At the HISS level, an O-vacancy defect near the Hf0.5Zr0.5O2(100) (orthorhombic)/SiO2 (amorphous) interface (3.0 Å into the orthorhombic Hf0.5Zr0.5O2 from interface 2, at a site bonded to 2 Hf + 1 Zr) (remark: one site in one model; not converged with the cell's size; the same calculation in HSE06 missed its lab check) shows a transition level above valence band of orthorhombic Hf0.5Zr0.5O2 (+1/0) of 5.27 eV.